P-62m CaAgP(10-10) on Fm-3m Ar(111) by r2SCAN+rVV10 with HSE06 band edges -> valence offset (film less substrate) 8.17 eV, conduction offset (film less substrate) -2.10 eV
hexagonal Li₃As(101̄0)/cubic GaN(110) junction by r2SCAN+rVV10 with HSE06 band edges -> valence offset (film less substrate) 1.69 eV, conduction offset (film less substrate) -0.234 eV
tetragonal Ba₂CaWO₆(001)/cubic BaSnO₃(100) junction by r2SCAN+rVV10 with HSE06 band edges -> valence offset (film less substrate) -0.137 eV, conduction offset (film less substrate) 1.52 eV
cubic CdSe(110)/tetragonal BaHfN₂(001) junction by r2SCAN+rVV10 with HSE06 band edges -> valence offset (film less substrate) -1.12 eV, conduction offset (film less substrate) -1.87 eV
rhombohedral KPrO₂(101̄4)/trigonal SrSb₂O₆(101̄2) junction by r2SCAN+rVV10 with HSE06 band edges (remark: 4f levels left out) -> valence offset (film less substrate) 1.47 eV, conduction offset (film less substrate) 1.63 eV
P42/mnm GeO2(110) on Fm-3m SrS(100), fit 2 by r2SCAN+rVV10 with HSE06 band edges -> valence offset (film less substrate) -2.80 eV, conduction offset (film less substrate) -2.46 eV
Fm-3m RbBr(110) on Pm-3m KMnF3(110) by r2SCAN+rVV10 with HSE06 band edges -> valence offset (film less substrate) -0.0323 eV, conduction offset (film less substrate) 0.251 eV
tetragonal TeO₂(101)/hexagonal BN(0001) junction by r2SCAN+rVV10 with HSE06 band edges -> valence offset (film less substrate) -0.185 eV, conduction offset (film less substrate) -1.58 eV
rhombohedral SrCN₂(011̄2)/cubic Mg₂Ge(110) junction, coincidence cell 2 by r2SCAN+rVV10 with HSE06 band edges -> valence offset (film less substrate) -2.94 eV, conduction offset (film less substrate) 1.05 eV
β-BaCu₄S₃(011)/cubic Ge(110) junction by r2SCAN+rVV10 with HSE06 band edges -> valence offset (film less substrate) -1.05 eV, conduction offset (film less substrate) -0.854 eV
tetragonal BaTe₂(112)/cubic Si(111) junction by r2SCAN+rVV10 with HSE06 band edges -> valence offset (film less substrate) -0.324 eV, conduction offset (film less substrate) -0.360 eV
SiO₂(101) [I4̄2d]/hexagonal BeO(112̄0) junction by r2SCAN+rVV10 with HSE06 band edges -> valence offset (film less substrate) 0.196 eV, conduction offset (film less substrate) -1.57 eV
corundum-type Mg₄Nb₂O₉(0001)/rhombohedral Ga₂O₃(0001) junction by r2SCAN+rVV10 with HSE06 band edges -> valence offset (film less substrate) -0.636 eV, conduction offset (film less substrate) -0.0248 eV
cubic CuI(110)/SnSe(100) [Pnma] junction, coincidence cell 2 by r2SCAN+rVV10 with HSE06 band edges -> valence offset (film less substrate) -0.258 eV, conduction offset (film less substrate) 1.32 eV
cubic BeS(110)/tetragonal InGaP₂(100) [zincblende (110)] junction by r2SCAN+rVV10 with HSE06 band edges -> valence offset (film less substrate) -1.76 eV, conduction offset (film less substrate) 0.542 eV
cubic RbCl(110)/orthorhombic TlI(001) junction by r2SCAN+rVV10 with HSE06 band edges -> valence offset (film less substrate) -2.06 eV, conduction offset (film less substrate) 1.98 eV
tetragonal AgIn₅Se₈(001)/tetragonal CdSnP₂(100) junction by r2SCAN+rVV10 with HSE06 band edges -> valence offset (film less substrate) -0.478 eV, conduction offset (film less substrate) -0.496 eV
hexagonal MoSe₂(0001)/cubic CaO(100) junction by r2SCAN+rVV10 with HSE06 band edges -> valence offset (film less substrate) 0.187 eV, conduction offset (film less substrate) -3.72 eV
hexagonal In₂Se₃(101̄0)/orthorhombic Ag₃PS₄(010) junction by r2SCAN+rVV10 with HSE06 band edges -> valence offset (film less substrate) -0.262 eV, conduction offset (film less substrate) -0.693 eV
Fm-3m K2Se(110) on P-4m2 Ga2AsP(112) [zincblende (110)] by r2SCAN+rVV10 with HSE06 band edges -> valence offset (film less substrate) -1.67 eV, conduction offset (film less substrate) -0.465 eV
Pm-3m KZnF3(110) on P42/mnm SnO2(100) by r2SCAN+rVV10 with HSE06 band edges -> valence offset (film less substrate) -0.718 eV, conduction offset (film less substrate) 2.81 eV
I41/a BaWO4(001) on Fm-3m NaCl(100) by r2SCAN+rVV10 with HSE06 band edges -> valence offset (film less substrate) -0.232 eV, conduction offset (film less substrate) -0.701 eV
orthorhombic BaNb₂O₆(001)/emplectite BiCuS₂(001) junction by r2SCAN+rVV10 with HSE06 band edges -> valence offset (film less substrate) -1.94 eV, conduction offset (film less substrate) 1.20 eV
cubic GaN(110)/TiO₂(101) [I4₁/amd] junction by r2SCAN+rVV10 with HSE06 band edges -> valence offset (film less substrate) 1.71 eV, conduction offset (film less substrate) 1.12 eV [lab value: the interface of GaN with TiO2: valence band offset 0.09 eV (GaN's edge is the higher, oxidised Ti film, XPS), conduction band offset 0.34 eV (GaN's edge is the higher, oxidised Ti film, XPS)]